DFT results

scheelite-type SrMoO4 [I41/a] | HSE06 hybrid DFT | theoretical band gap 5.25 eV
monoclinic Na5IO6 [C2/m] | HSE06 hybrid DFT | theoretical band gap 3.98 eV
triclinic Li20Sr10GeSi8O36(O2)2 [P1] | HSE06 hybrid DFT | theoretical band gap 5.30 eV
tetragonal LiAlSi2P4 [I-4] | HSE06 hybrid DFT | theoretical band gap 1.94 eV